BeCdGe2As4 (I-4, no. 82) by HSE06 + SOC => intrinsic S at T = 600 K (DOS scattering model) -320 uV/K, intrinsic S at T = 900 K (DOS scattering model) -293 uV/K
ordered CuIn0.5Ga0.5TeSe (C2, no. 5) by HSE06 + SOC => intrinsic S at T = 600 K (DOS scattering model) -710 uV/K, intrinsic S at T = 900 K (DOS scattering model) -475 uV/K
Ag2CdSiO4 (I-4, no. 82) by r²SCAN + SOC (remark: The undoped crystal's own electrons and holes change the coefficient by 10 μV/K or more up to 10¹⁸ per cm³ at 300 K, up to 10¹⁹ at 600 K and up to 10²⁰ at 900 K, and the second set's often at heavier doping and lower temperature too. Those values, of which some even have their sign reversed, hang on the gap, and on giving electrons and holes the same relaxation time. r2SCAN usually makes a gap too narrow. HSE06 gives these bands a gap of 1.24 eV) => intrinsic S at T = 300 K (DOS scattering model) -438 uV/K, intrinsic S at T = 600 K (DOS scattering model) -258 uV/K, intrinsic S at T = 900 K (DOS scattering model) -197 uV/K
antimony sulfobromide (Pnma, no. 62) by r²SCAN + SOC => intrinsic S at T = 900 K (DOS scattering model) -892 uV/K
PbO2 (C2/m) by r²SCAN + SOC (remark: The undoped crystal's own electrons and holes change the coefficient by 10 μV/K or more up to 10¹⁹ per cm³ at 300 K, up to 10²⁰ at 600 K and up to 10²¹ at 900 K, and the second set's often at heavier doping and lower temperature too. Those values, of which some even have their sign reversed, hang on the gap, and on giving electrons and holes the same relaxation time. r2SCAN usually makes a gap too narrow. HSE06 gives these bands a gap of 0.77 eV) => intrinsic S at T = 300 K (DOS scattering model) -174 uV/K, intrinsic S at T = 600 K (DOS scattering model) -110 uV/K, intrinsic S at T = 900 K (DOS scattering model) -87 uV/K
Ag2HgSnSe3S (Cm, no. 8) by r²SCAN + SOC (remark: The undoped crystal's own electrons and holes change the coefficient by 10 μV/K or more up to 10¹⁸ per cm³ at 300 K, up to 10¹⁹ at 600 K and up to 10²⁰ at 900 K, and the second set's often at heavier doping and lower temperature too. Those values, of which some even have their sign reversed, hang on the gap, and on giving electrons and holes the same relaxation time. r2SCAN usually makes a gap too narrow. HSE06 gives these bands a gap of 0.57 eV) => intrinsic S at T = 300 K (DOS scattering model) -200 uV/K, intrinsic S at T = 600 K (DOS scattering model) -100 uV/K, intrinsic S at T = 900 K (DOS scattering model) -72 uV/K
AlGeSe (R-3m, no. 166) by r²SCAN + SOC (remark: The undoped crystal's own electrons and holes change the coefficient by 10 μV/K or more up to 10¹⁸ per cm³ at 900 K, and the second set's often at heavier doping and lower temperature too. Those values hang on the gap, and on giving electrons and holes the same relaxation time. r2SCAN usually makes a gap too narrow. HSE06 gives these bands a gap of 1.27 eV) => intrinsic S at T = 600 K (DOS scattering model) 650 uV/K, intrinsic S at T = 900 K (DOS scattering model) 418 uV/K
Ca4BiNTe (Cmcm, no. 63) by r²SCAN + SOC (remark: The undoped crystal's own electrons and holes change the coefficient by 10 μV/K or more up to 10¹⁸ per cm³ at 900 K, and the second set's often at heavier doping and lower temperature too. Those values hang on the gap, and on giving electrons and holes the same relaxation time. r2SCAN usually makes a gap too narrow. HSE06 gives these bands a gap of 0.87 eV) => intrinsic S at T = 300 K (DOS scattering model) 334 uV/K, intrinsic S at T = 600 K (DOS scattering model) 79 uV/K, intrinsic S at T = 900 K (DOS scattering model) 0 uV/K
NaSrAs (P-62m, no. 189) by HSE06 + SOC => intrinsic S at T = 900 K (DOS scattering model) -863 uV/K
Ba2Sr2As2O (I4/mmm, no. 139) by r²SCAN + SOC (remark: The undoped crystal's own electrons and holes change the coefficient by 10 μV/K or more up to 10¹⁸ per cm³ at 900 K, and the second set's often at heavier doping and lower temperature too. Those values hang on the gap, and on giving electrons and holes the same relaxation time. r2SCAN usually makes a gap too narrow. HSE06 gives these bands a gap of 1.07 eV) => intrinsic S at T = 600 K (DOS scattering model) -345 uV/K, intrinsic S at T = 900 K (DOS scattering model) -316 uV/K
NdCdGa (P-62m, no. 189) by DFT-HSE06 => intrinsic S at T = 300 K (DOS scattering model) 1 uV/K, intrinsic S at T = 600 K (DOS scattering model) -2 uV/K, intrinsic S at T = 900 K (DOS scattering model) -4 uV/K
Sr3GaN3 (P63/m, no. 176) by r²SCAN + SOC (remark: The undoped crystal's own electrons and holes change the coefficient by 10 μV/K or more up to 10¹⁹ per cm³ at 900 K, and the second set's often at heavier doping and lower temperature too. Those values, of which some even have their sign reversed, hang on the gap, and on giving electrons and holes the same relaxation time. r2SCAN usually makes a gap too narrow. HSE06 gives these bands a gap of 1.43 eV) => intrinsic S at T = 600 K (DOS scattering model) -696 uV/K, intrinsic S at T = 900 K (DOS scattering model) -445 uV/K
HfAuIn (F-43m, no. 216) by r²SCAN + SOC (remark: The undoped crystal's own electrons and holes change the coefficient by 10 μV/K or more up to 10¹⁹ per cm³ at 600 K and up to 10²⁰ at 900 K, and the second set's often at heavier doping and lower temperature too. Those values, of which some even have their sign reversed, hang on the gap, and on giving electrons and holes the same relaxation time. HSE06 gives these bands a gap of 0.51 eV) => intrinsic S at T = 300 K (DOS scattering model) -576 uV/K, intrinsic S at T = 600 K (DOS scattering model) -310 uV/K, intrinsic S at T = 900 K (DOS scattering model) -224 uV/K
Ag2SiTe2Se (Cmc21, no. 36) by r²SCAN + SOC (remark: The undoped crystal's own electrons and holes change the coefficient by 10 μV/K or more up to 10¹⁸ per cm³ at 600 K and up to 10¹⁹ at 900 K, and the second set's often at heavier doping and lower temperature too. Those values hang on the gap, and on giving electrons and holes the same relaxation time. r2SCAN usually makes a gap too narrow. HSE06 gives these bands a gap of 1.03 eV) => intrinsic S at T = 600 K (DOS scattering model) -523 uV/K, intrinsic S at T = 900 K (DOS scattering model) -351 uV/K
CdIn4Sb4Se (R3m, no. 160) by HSE06 + SOC => intrinsic S at T = 300 K (DOS scattering model) -165 uV/K, intrinsic S at T = 600 K (DOS scattering model) -96 uV/K, intrinsic S at T = 900 K (DOS scattering model) -73 uV/K
RbCu3S2 (C2/m, no. 12) by HSE06 + SOC => intrinsic S at T = 900 K (DOS scattering model) -832 uV/K
Y3Ag3TiS8 (R-3m, no. 166) by r²SCAN + SOC (remark: The undoped crystal's own electrons and holes change the coefficient by 10 μV/K or more up to 10¹⁹ per cm³ at 900 K, and the second set's often at heavier doping and lower temperature too. Those values hang on the gap, and on giving electrons and holes the same relaxation time. r2SCAN usually makes a gap too narrow. HSE06 gives these bands a gap of 1.70 eV) => intrinsic S at T = 600 K (DOS scattering model) 770 uV/K, intrinsic S at T = 900 K (DOS scattering model) 536 uV/K
TlSe-type In0.5Ga0.5Se by HSE06 + SOC => intrinsic S at T = 300 K (DOS scattering model) -154 uV/K, intrinsic S at T = 600 K (DOS scattering model) -106 uV/K, intrinsic S at T = 900 K (DOS scattering model) -91 uV/K
CdGa2SnAs4 (I-42m) by HSE06 + SOC => intrinsic S at T = 300 K (DOS scattering model) -966 uV/K, intrinsic S at T = 600 K (DOS scattering model) -476 uV/K, intrinsic S at T = 900 K (DOS scattering model) -306 uV/K
Bi4Te3Se3 (Cm) by r²SCAN + SOC (remark: The undoped crystal's own electrons and holes change the coefficient by 10 μV/K or more up to 10¹⁸ per cm³ at 300 K, up to 10¹⁹ at 600 K and up to 10²⁰ at 900 K, and the second set's often at heavier doping and lower temperature too. Those values, of which some even have their sign reversed, hang on the gap, and on giving electrons and holes the same relaxation time. r2SCAN usually makes a gap too narrow. HSE06 gives these bands a gap of 0.21 eV) => intrinsic S at T = 300 K (DOS scattering model) -267 uV/K, intrinsic S at T = 600 K (DOS scattering model) -176 uV/K, intrinsic S at T = 900 K (DOS scattering model) -139 uV/K
Hf2Pt2InSb (I-42d) by HSE06 + SOC => intrinsic S at T = 600 K (DOS scattering model) 167 uV/K, intrinsic S at T = 900 K (DOS scattering model) 70 uV/K
SmCdGa (P-62m, no. 189) by DFT-HSE06 => intrinsic S at T = 300 K (DOS scattering model) -1 uV/K, intrinsic S at T = 600 K (DOS scattering model) -2 uV/K, intrinsic S at T = 900 K (DOS scattering model) -3 uV/K
Ba3Mg2Cu2Sb4 (P-3m1, no. 164) by HSE06 + SOC => intrinsic S at T = 300 K (DOS scattering model) 926 uV/K, intrinsic S at T = 600 K (DOS scattering model) 465 uV/K, intrinsic S at T = 900 K (DOS scattering model) 307 uV/K
TaMnCoAl (F-43m) by r²SCAN + SOC (remark: The undoped crystal's own electrons and holes change the coefficient by 10 μV/K or more up to 10¹⁹ per cm³ at 600 K and up to 10²⁰ at 900 K, and the second set's often at heavier doping and lower temperature too. Those values hang on the gap, and on giving electrons and holes the same relaxation time. HSE06 gives these bands a gap of 1.33 eV) => intrinsic S at T = 300 K (DOS scattering model) 564 uV/K, intrinsic S at T = 600 K (DOS scattering model) 303 uV/K, intrinsic S at T = 900 K (DOS scattering model) 187 uV/K